Compound, Case, Functional, Remark, Result
amorphous Ga-Zn oxide (Ga:Zn = 1:1), "Zn atom (bonded to 4 O at 1.89 to 2.07 Å), defect-free, quenched sample 6", LAK on r²SCAN geometries, such values missed their lab check; a learned potential made the glass, C_Q(⁶⁷Zn) -23.6 MHz
a-InZnO (In:Zn = 1:5), "Zn atom (bonded to 4 O; 2.53 Å from the defect) at an O vacancy holding two H (charge +2; as one H on metal and a hydroxyl; the missing O was bonded to 4 Zn; nearest metals Zn at 1.9 Å, Zn at 2.0 Å, Zn at 2.2 Å, Zn at 2.4 Å and Zn at 2.7 Å)", HSE06 on r²SCAN geometries, such values missed their lab check; a learned potential made the glass, C_Q(⁶⁷Zn) 14.7 MHz
a-GaZnO (Ga:Zn = 1:5), "Zn atom (bonded to 4 O; 3.12 Å from the defect) at an O vacancy (charge 0; the missing O was bonded to 1 Ga and 3 Zn; nearest metals Ga at 1.5 Å, Zn at 1.6 Å, Zn at 2.7 Å, Zn at 2.8 Å and Zn at 3.1 Å)", HSE06 on r²SCAN geometries, such values missed their lab check; a learned potential made the glass, C_Q(⁶⁷Zn) 19.2 MHz
a-InZnO (In:Zn = 1:2), "Zn atom (bonded to 4 O at 1.92 to 2.10 Å), defect-free quenched configuration #7", LAK on r²SCAN geometries, "such values missed their lab check; a learned potential made the glass; the sign means little, as η is near 1", C_Q(⁶⁷Zn) -19.2 MHz
"amorphous mixed oxide of indium, gallium and zinc in the atomic proportions 1:3:6", "Zn atom (bonded to 5 O; to 4 O without the defect; 3.98 Å from the defect) at interstitial H (charge -1; as a hydroxyl; nearest metals Zn at 2.6 Å, Zn at 2.6 Å, Zn at 2.6 Å, Ga at 2.7 Å and Zn at 2.7 Å)", DFT-r2SCAN, "such values missed their lab check; a learned potential made the glass; metals trap two of the electrons, and in HSE06 such forms are almost never as stable as charge +1; includes a lasting rearrangement of the glass; the sign means little, as η is near 1", C_Q(⁶⁷Zn) -13.5 MHz; electric-field-gradient (EFG) asymmetry η 0.99
a-InZnO (In:Zn = 5:1), "Zn atom (bonded to 4 O at 1.92 to 2.05 Å), defect-free quenched configuration #4", r²SCAN with semicore states, such values missed their lab check; a learned potential made the glass, C_Q(⁶⁷Zn) 18.0 MHz
amorphous Ga-Zn oxide (Ga:Zn = 1:2), "Zn atom (neighbours O at 1.93, 1.96 and 2.03 Å; H at 1.60 Å; nearest metal Zn at 2.91 Å; 1.6 Å from the defect) at an O vacancy holding two H (charge 0; as two H on metals; the missing O was bonded to 4 Zn; nearest metals Zn at 1.6 Å, Zn at 1.8 Å, Zn at 2.3 Å, Zn at 2.6 Å and Zn at 3.4 Å)", HSE06 on r²SCAN geometries, such values missed their lab check; a learned potential made the glass, C_Q(⁶⁷Zn) 28.1 MHz; electric-field-gradient (EFG) asymmetry η 0.19
amorphous In-Ga-Zn oxide (In:Ga:Zn = 5:1:6), "Zn atom (bonded to 4 O at 1.88 to 2.08 Å), defect-free, quenched sample 5", r²SCAN with semicore states, such values missed their lab check; a learned potential made the glass, C_Q(⁶⁷Zn) -21.7 MHz
a-InGaZnO4 model prepared by cooling at 3 K/ps, "Zn atom (bonded to 4 O at 1.94 to 2.09 Å), defect-free quenched configuration #6", r²SCAN with semicore states, "such values missed their lab check; a learned potential made the glass; the sign means little, as η is near 1", C_Q(⁶⁷Zn) -13.2 MHz
a-InZnO (In:Zn = 1:3), "Zn atom (bonded to 4 O at 1.96 to 2.05 Å), defect-free quenched configuration #6", LAK on r²SCAN geometries, such values missed their lab check; a learned potential made the glass, C_Q(⁶⁷Zn) 15.9 MHz
amorphous In-Ga-Zn oxide (In:Ga:Zn = 2:1:3), "Zn atom (bonded to 4 O; 3.61 Å from the defect) at interstitial H (charge -1; as H on metal; nearest metals Ga at 1.6 Å, Zn at 1.9 Å, Zn at 3.1 Å, In at 3.2 Å and In at 3.3 Å)", DFT-r2SCAN, such values missed their lab check; a learned potential made the glass; usually not the lowest form at this charge; includes a lasting rearrangement of the glass, C_Q(⁶⁷Zn) 18.4 MHz; electric-field-gradient (EFG) asymmetry η 0.66